DFT results

PBEsol gives orthorhombic MnCoSi (space group Pnma) a current-weighted average electron MFP ⟨ℓ⟩ at 300 K of 5.8 nm and a spin polarisation of the current towards the majority spin of 72 %.